Calculated properties

According to r²SCAN+rVV10 with HSE06 band edges, NiAl(110) bonded to NaCl(001) has an n-SBH of 3.60 eV.

According to DFT-r2SCAN, a (110)-oriented MnCoGa surface (space group I4mm) has a surface energy γ of 1.57 J m-2.

At the r²SCAN+rVV10 level, c-BN(110)/Na$_{2}$S(110) shows a work of separation (WoS) of 0.744 J m-2, a shortest interfacial contact distance of 2.08 Å and an interface dipole Δ of 2.18 eV.

At the r²SCAN with HSE06 band edges level, Sr$_{5}$Si$_{3}$ on Ge(111) shows an n-SBH of 0.668 eV and a p-SBH of -0.0157 eV.